DFT results

With DFT-HSE06, we obtain for the (20-1) face of Cs2 O7 U2 in C2/m (O termination above O and U, from the bulk band edges) an electron affinity χ of 2.19 eV.
With DFT-HSE06, we obtain for the (001) face of Ag2 Si1 Te3 in P2<sub>1</sub>/c (Ag termination above Te, from the bulk band edges) an electron affinity χ of 3.93 eV.
With DFT-r2SCAN, we obtain for the (110) face of Be1 Se4 Zn3 in I-42m (ZnBeSe<sub>2</sub> termination above Se, from the bulk band edges) an electron affinity χ of 3.58 eV.
With r²SCAN+U, we obtain for the (110) face of pseudobrookite Fe<sub>2</sub>TiO<sub>5</sub> (2 O termination above O, from the bulk band edges) an electron affinity χ of 3.90 eV.
With DFT-HSE06, we obtain for the (111) surface of Sr2ZrO4 in Pbam (ending in 2 O over SrO, from the bulk band edges) an electron affinity χ of 0.16 eV.
Calculations on the (111) face of Cu2 O4 Sc1 in C2/c (2 O termination above ScO, from the bulk band edges) with DFT-r2SCAN yield an electron affinity χ of 5.35 eV.
With DFT-HSE06, we obtain for the (010) surface of Ag2S2O7 in P-1 (ending in O over O, from the bulk band edges) an electron affinity χ of 3.93 eV.
Calculations on the (010) face of beta-Sr<sub>2</sub>SiO<sub>4</sub> (a half layer of Sr<sub>2</sub>O<sub>2</sub> termination above Sr, from the bulk band edges) with DFT-HSE06 yield an electron affinity χ of -1.10 eV.
With DFT-HSE06, we obtain for the (001) surface of CuInSiTe4 in I-4 (ending in half a plane of Si over 2 Te, from the bulk band edges) an electron affinity χ of 3.80 eV.
Calculations on the (111) surface of Heusler Ru2TiSn in Fm-3m (ending in half a plane of Ti over Ru, from the bulk band edges) with DFT-r2SCAN yield an electron affinity χ of 2.76 eV.
With r²SCAN+U, we obtain for the (110) face of Bi1 Ni1 O3 in P2<sub>1</sub>/m (O termination above O and 2 Ni, from the bulk band edges) an electron affinity χ of 6.11 eV.
Calculations on the (011) face of F7 Sb2 in P2<sub>1</sub>/m (2 F termination above F, from the bulk band edges) with DFT-HSE06 yield an electron affinity χ of 3.84 eV.
Calculations on the (110) face of As3 Ga4 P1 in P-43m (Ga<sub>2</sub>AsP termination above Ga<sub>2</sub>As<sub>2</sub>, from the bulk band edges) with DFT-r2SCAN yield an electron affinity χ of 3.92 eV.
Calculations on the (111) face of O4 Sc1 W1 in Cmmm (2 O termination above ScW, from the bulk band edges) with DFT-HSE06 yield an electron affinity χ of 3.69 eV.
With r²SCAN+rVV10, we obtain for the (001) face of C<sub>6</sub>H<sub>6</sub>CuN<sub>8</sub>O<sub>4</sub> in P2<sub>1</sub>/c (N (out of ON<sub>2</sub>) termination above N, CH, ON (out of ON<sub>2</sub>) and N, from the bulk band edges) an electron affinity χ of 5.20 eV.
With DFT-r2SCAN, we obtain for the (11-20) surface of Gd3CuSiS7 in P63 (ending in Gd over GdS, from the bulk band edges) an electron affinity χ of 2.57 eV.
With DFT-HSE06, we obtain for the (111) surface of tolovkite (IrSbS) in P213 (ending in 3 S over Sb, from the bulk band edges) an electron affinity χ of 4.34 eV.
With DFT-HSE06, we obtain for the (011) surface of NiMoO4 in Cmcm (ending in 3 O over O, from the bulk band edges) an electron affinity χ of 4.23 eV.
With DFT-HSE06, we obtain for the (110) face of Al2 Ge1 O5 in Cmcm (2 O termination above O, from the bulk band edges) an electron affinity χ of 2.34 eV.
With DFT-HSE06, we obtain for the (010) face of Mo1 S4 W1 in Amm2 (2 S termination above WMo, from the bulk band edges) an electron affinity χ of 4.11 eV.
Calculations on the (100) face of monoclinic As<sub>2</sub>Te<sub>3</sub> (Te termination above As, from the bulk band edges) with DFT-HSE06 yield an electron affinity χ of 4.19 eV.
With r²SCAN+rVV10, we obtain for the (001) face of Ruddlesden-Popper Ba<sub>3</sub>Zr<sub>2</sub>S<sub>7</sub> in I4/mmm (S termination above Ba, from the bulk band edges) an electron affinity χ of 3.67 eV.
With DFT-HSE06, we obtain for the (001) face of Ag2 F6 Pd1 in P4<sub>2</sub>/mnm (Ag termination above 2 F, from the bulk band edges) an electron affinity χ of 5.02 eV.
Calculations on the (10-11) face of In6 Mo1 O12 in R-3 (InO<sub>2</sub> termination above In, from the bulk band edges) with DFT-HSE06 yield an electron affinity χ of 4.21 eV.